First-principles data

At the PBEsol ΔSCF on r²SCAN+rVV10 geometries level, a Cl atom (in ClHf; bonded to Hf) of the adsorbed product of the step O-H* + (O)2HfCl2* → (O)3HfCl* + HCl (earlier: HfCl4 binds at O-H and loses Cl as HCl, then the grafted group loses Cl as HCl to another O-H) on monoclinic HfO2(001) hydroxylated to 7.6 bridged OH groups/nm² (adsorbed at a surface density of 0.95 × 10¹⁴ per cm²) (remark: not checked against measurements; the product may have lower forms) shows a ΔBE(Cl 2p3/2) vs. Cl bonded to Hf in HfCl4(g) of -2.57 eV.
At the PBEsol ΔSCF on r²SCAN+rVV10 geometries level, a Cl atom (bonded to Mo; Cl-Mo 2.54 Å) of intact adsorbed MoO2Cl2 on (10-10)-oriented AlN whose outermost Al atoms each carry one NH2 and whose outermost N atoms each carry one H (adsorbed at a surface density of 1.08 × 10¹⁴ per cm²) (remark: not checked against measurements) shows a ΔBE(Cl 2p3/2) vs. Cl bonded to Mo in MoO2Cl2(g) of -4.49 eV.
According to r²SCAN ΔSCF on r²SCAN+rVV10 geometries, a Cl atom (bonded to Al; accepting an H bond from O; one of 3 alike) of intact adsorbed AlCl3 on β-Si3N4(0001) with 6.0 OH and 6.0 NH per nm² (coverage 0.67 per nm²) (remark: not checked against measurements; the surface is metastable, as it has a lower form; a bond of the surface opens) has a ΔBE(Cl 2p3/2) vs. Cl bonded to Al in AlCl3(g) of -1.75 eV, a Cl 2p3/2 CLS in the initial-state approximation, relative to Cl bonded to Al in isolated AlCl3 molecules of -0.70 eV and a final-state contribution to the Cl 2p3/2 core-level shift relative to Cl bonded to Al in gas-phase AlCl3 of -1.05 eV.
According to HSE06 ΔSCF on r²SCAN+rVV10 geometries, a Cl atom (bonded to Al; one of 2 alike) of intact adsorbed AlMeCl2 on low-cristobalite SiO2 (101) facet carrying trimethylsilyloxy groups at 2.4/nm² and OH at 2.4/nm² (adsorbed at a surface density of 0.61 × 10¹⁴ per cm²) (remark: not checked against measurements; one of several forms of this termination) has a core-level Cl 2p3/2 binding-energy shift (relative to Cl bonded to Al in gaseous AlMeCl2) of -2.29 eV.